Computed values

Q: What does a learned potential, at 300 K with vibrations, on a structure that the potential relaxed and DFT didn't give for AlRhSb$_{2}$O$_{8}$ (Imm2, orthorhombic)?
A: The volume at 300 K with vibrations by a learned potential is 10.57 Å³ per atom.